zinc-blende Si0.5Ge0.5 (No. 216), point defect Mn_Si, ordered alloy, total magnetic moment 3 μB for q = 0 and 4 μB for q = -1 by r²SCAN (remark: may be a broken-symmetry spin state; this method missed its lab check) => charge-state transition level (1-/0) referenced to the VBM 0.33 eV, charge-state transition level (1-/0) under the CBM 0.44 eV
β-Si3N4 (P63/m), Os on Si's site, in its lowest form at each charge by HSE06 (remark: not checked against measurements) => charge-state transition level (1-/0) referenced to the VBM 3.44 eV, pressure coefficient of the energy separation from the VBM up to the (0/-1) level 6 meV/GPa, ∂(E_CBM − ε(0/-1))/∂P 8 meV/GPa
low quartz (silicon dioxide), point defect Be_Si by DD-RSH-CAM (remark: the host's gap may be too wide) => charge-state transition level (2-/1-) referenced to the VBM 5.76 eV, charge-state transition level (2-/1-) under the CBM 5.17 eV
an extra Ru atom in amorphous Nb2O5, mean over cells' lowest sites by HSE06 on r2SCAN geometries (remark: not checked against measurements; a learned potential made the glass) => charge-state transition level (3+/4+) referenced to the VBM 2.00 eV, charge-state transition level (2+/3+) referenced to the VBM 2.41 eV
N on O's site in amorphous In-Zn oxide (In:Zn = 2:1), mean over sites by r²SCAN (remark: a learned potential made the glass; not checked against measurements, and a related check on crystals missed) => charge-state transition level (1-/1+) referenced to the VBM 0.76 eV
baddeleyite-type hafnia, point defect Mo_Hf, ground-state configuration in each charge state by r²SCAN (remark: not checked against measurements) => charge-state transition level (0/1+) referenced to the VBM 2.02 eV, pressure coefficient of the energy separation from the VBM up to the (+1/0) level 13 meV/GPa, ∂(E_CBM − ε(+1/0))/∂P -8 meV/GPa
ordered Ge0.25Si0.75 (No. 115), point defect Ca_Si, ordered alloy, Wyckoff 2g, site coordination 2 Si + 2 Ge, d_avg = 2.38 Å by DD-RSH-CAM (remark: may be too deep; a charge may not be stable; this method missed its lab check) => charge-state transition level (2-/1-) referenced to the VBM 0.76 eV, charge-state transition level (2-/1-) under the CBM 0.14 eV
C_ad on free-standing ML 2H-MoS2 by r2SCAN+rVV10 with spin–orbit coupling (remark: the same atoms are lower as another defect; such values missed their lab check) => charge-state transition level (1+/2+) referenced to the VBM -0.35 eV, charge-state transition level (1+/2+) under the CBM 2.08 eV, (+2/+1) transition level referenced to vacuum -6.47 eV, charge-state transition level (0/1+) referenced to the VBM 0.54 eV, charge-state transition level (0/1+) under the CBM 1.19 eV, (+1/0) transition level referenced to vacuum -5.58 eV
ZnTe (F-43m), interstitial Mo by HSE06 (remark: a lower state may be missing; spin-orbit coupling matters here, and is left out; less sure for a partly filled d or f shell; this method missed its lab check) => charge-state transition level (1+/2+) referenced to the VBM 0.75 eV, charge-state transition level (1+/2+) under the CBM 1.58 eV, charge-state transition level (0/1+) referenced to the VBM 1.39 eV, charge-state transition level (0/1+) under the CBM 0.93 eV
4H-silicon carbide (No. 186), point defect Ar_i by r2SCAN with HSE06 band edges (remark: the carriers may be the host's own; a lower state may be missing; the host's gap may be too narrow) => charge-state transition level (1+/2+) referenced to the VBM 1.37 eV, charge-state transition level (1+/2+) under the CBM 1.77 eV, charge-state transition level (0/1+) referenced to the VBM 1.76 eV, charge-state transition level (0/1+) under the CBM 1.38 eV
IGZO (No. 10), F_O–F_i complex, cation-ordered supercell, global-minimum configuration found per charge state by DD-r2SCAN (remark: its two charges lie on unlike sites or axes; not checked against measurements) => charge-state transition level (0/1+) referenced to the VBM 1.02 eV, pressure coefficient of the energy separation from the VBM up to the (+1/0) level -14 meV/GPa, ∂(E_CBM − ε(+1/0))/∂P 37 meV/GPa
zinc(II) oxide, point defect Fe_i by DD-RSH-CAM (remark: a lower state may be missing; less sure for a partly filled d or f shell; the host's gap may be too wide; this method missed its lab check) => charge-state transition level (2+/3+) referenced to the VBM 2.26 eV, charge-state transition level (2+/3+) under the CBM 1.68 eV